DFT results

We ran r2SCAN on TlCsFBr (space group P4mm, no. 99) (remark: doubtful: it includes the strain energy of another functional's geometry) and found that its ΔHf is -1.91 eV/atom.
We ran LDA (VWN) on CoNi2Si6 (space group I4/mmm) and found that its electronic density of states near the Fermi level (within about 0.2 eV) is 0.155 states/eV per atom.